Simulation summary

* adsorbate-free Pt (111) facet, C atom (in C9H15Pt; bonded to 3 H and Pt; 5.8 Å above the adsorbate-free surface's top heavy atom; one of 2 alike) of the adsorbed product of the step Pt(MeCp)Me3 → C9H15Pt* + H* (Pt(MeCp)Me3 dissociates at a C-H bond of the ring's methyl), adsorbate coverage of 0.94 per nm²: r2SCAN ΔSCF on r2SCAN+rVV10 geometries (remark: its lab check passed, but had no case like this; the program warned about the relaxation's electronic state; the product may have lower forms; a charge-transfer final state, so the main line may lie higher) binding energy of the C 1s photoemission line (zero at the Fermi level, calibrated using one measured line) 283.90 eV